{"compound": "germanium diselenide", "space_group": "Fdd2, No. 43", "method": "DFT-LDA", "cell parameter a [Å]": 12.25, "cell parameter along the b axis [Å]": 23.23, "lattice parameter c [Å]": 6.880, "crystallographic density D_x [g/cm3]": 4.694, "average nearest-neighbor distance [Å]": 2.357, "min. internuclear distance [Å]": 2.351, "expt.": "GeSe2 (layered, α-GeS2 type, P21/c): density 4.39 g/cm³"}
{"compound": "B3P2N", "space_group": "Cmc21", "method": "DFT (PBE)", "hole effective mass (harmonic mean over directions) [m0]": 0.561, "Voigt–Reuss–Hill shear modulus [GPa]": 195.2, "E_Hill [GPa]": 443.6, "highest Γ-point phonon frequency of the simulation cell [1/cm]": 924.0, "alloy formation enthalpy from the P63mc parent compounds BN and BP [meV/atom]": 274.4, "Poisson's ratio from the Hill-averaged bulk and shear moduli": 0.136}
{"compound": "anti-NiAs-type niobium nitride", "method": "DFT-LDA", "electronic DOS in a window of about ±0.2 eV centered on the Fermi energy [states/eV per atom]": 0.209, "⟨v_F⟩ [10⁵ m/s]": 4.539}
{"compound": "MgZnSe2", "space_group": "P3m1", "method": "DFT-LDA", "effective mass of electrons [m0]": 0.12}
{"compound": "hexagonal sodium phosphide(0001)", "space_group": "P63/mmc, No. 194", "system": "8.8 Å film", "method": "DFT-LDA", "surface energy per unit area [J/m2]": 0.44}
{"compound": "InAlPAs", "space_group": "R3m", "system": "neutral As interstitial, under -1.5% of biaxial strain in the (0001) plane (on the ordered crystal's own axes), 28-atom cell", "method": "vdW-DF-cx", "remark": "doubtful: the moment doesn't fit the electron count, so bands are partly filled on this k-mesh", "M_tot per cell [Bohr magnetons]": 0.716, "maximum atom-resolved spin moment [Bohr magnetons]": 0.225}
{"compound": "ordered In0.25Ga0.25Al0.5N(11-20)", "space_group": "P3m1, No. 156", "system": "4.9 Å film", "method": "HSE06@PBE", "computed E_g [eV]": 2.08}
{"compound": "NaCl-type zirconium monoarsenide", "system": "neutral Zr self-interstitial, 32-atom cell, Zr-rich", "method": "DFT (PBE)", "remark": "doubtful: it includes the strain energy of another functional's geometry", "energy of formation [eV]": 7.10}